Computed values

Within DFT (r2SCAN), a HfTi2MnCo8(10-11) slab (space group R3m, No. 160) is found to have a surface energy of 2.49 J/m². Within DFT (r2SCAN), a SmMoFe11(010) slab (space group Imm2, No. 44) is found to have a surface energy of 2.25 J/m². The (112) surface of Si2BP (space group I212121) was studied in DFT (r2SCAN) (remark: may be polar), where its surface energy equals 1.53 J/m². Within DFT (r2SCAN), a Hf3Cu4(107) slab (space group I4/mmm, No. 139) is found to have a surface energy of 2.02 J/m². Within DFT (r2SCAN), a CsKTe3(111) slab (space group Cmc21, No. 36) is found to have a surface energy of 0.16 J/m². Within DFT (r2SCAN), a La12Ni6Pb(310) slab (space group Im-3, No. 204) (NSP calculation) is found to have a surface energy of 0.93 J/m². a MnAl5(0001) slab (space group R-3c, No. 167) was studied in DFT (r2SCAN), where its surface energy equals 0.95 J/m². a HfGeO4(310) slab (space group I41/amd, No. 141) was studied in DFT (r2SCAN), where its surface energy equals 1.25 J/m². a Fe13Co2(31-1) slab (space group C2/m, No. 12) was studied in DFT (r2SCAN), where its surface energy equals 2.63 J/m². Within DFT (r2SCAN), the (210) surface of Fe9Co7 (space group Pm-3m) is found to have a surface energy of 2.94 J/m². a Na5Ca2Al(PO4)4(111) slab (space group Cc, No. 9) was studied in DFT (r2SCAN) (remark: perhaps lowered by a distortion), where its surface energy equals 0.87 J/m². Within DFT (r2SCAN), a ScAu2(211) slab (space group I4/mmm, No. 139) is found to have a surface energy of 1.49 J/m². Within r2SCAN+rVV10, a K2Sn2O3(110) slab (space group I213, No. 199) is found to have a surface energy of 0.67 J/m². Within DFT (r2SCAN), a Li4LaP2(0001) slab (space group R-3m, No. 166) is found to have a surface energy of 0.57 J/m². Within r2SCAN+rVV10, a TeCl(40-3) slab (space group C2/m, No. 12) is found to have a surface energy of 0.19 J/m². Within DFT (r2SCAN), a Nd3Cu3Bi4(310) slab (space group I-43d, No. 220) (remark: may be polar) is found to have a surface energy of 0.96 J/m². The (100) surface of CaLaAlO4 (space group I4mm) was studied in DFT (r2SCAN), where its surface energy equals 1.39 J/m². Within r2SCAN+rVV10, a BeFeTe2(201) slab (space group P-4m2, No. 115) (remark: may be polar) is found to have a surface energy of 0.59 J/m². an OsGe2(111) slab (space group C2/m, No. 12) was studied in DFT (r2SCAN), where its surface energy equals 1.46 J/m². a La12Ni6Ga(100) slab (space group Im-3, No. 204) (NSP calculation) was studied in DFT (r2SCAN), where its surface energy equals 0.85 J/m². Within DFT (r2SCAN), an Y3Ag(111) slab (space group Pnma, No. 62) is found to have a surface energy of 1.17 J/m². an Y2MnS4(131) slab (space group Cmc21, No. 36) was studied in DFT (r2SCAN), where its surface energy equals 0.71 J/m². Within r2SCAN+rVV10, a Ba2Pd(AsO4)2(001) slab (space group C2/m, No. 12) is found to have a surface energy of 0.42 J/m². Within DFT (r2SCAN), a perovskite KUO3(310) slab is found to have a surface energy of 1.04 J/m². Within DFT (r2SCAN), the (001) surface of Fe5Ni2 (space group I4/mmm) is found to have a surface energy of 2.23 J/m². The (110) surface of MnRh (space group Pm-3m) was studied in DFT (r2SCAN), where its surface energy equals 1.95 J/m². Within DFT (r2SCAN), a BaCu5As3(113) slab (space group Cmcm, No. 63) is found to have a surface energy of 0.72 J/m². Within DFT (r2SCAN), a δ-FeAl3Si2(110) slab (space group Pbcn, No. 60) (NSP calculation) is found to have a surface energy of 1.32 J/m². Within DFT (r2SCAN), the (011) surface of Ca2NbO4 (space group Pbam) is found to have a surface energy of 0.96 J/m². Within r2SCAN+rVV10, a Bi4GeTe7(10-11) slab (space group P-3m1, No. 164) is found to have a surface energy of 0.48 J/m². a Co2Si-type Sr2Ge(011) slab was studied in DFT (r2SCAN), where its surface energy equals 0.63 J/m². Within DFT (r2SCAN), the (01-12) surface of MnFe4Ga (space group P-3m1) is found to have a surface energy of 2.07 J/m².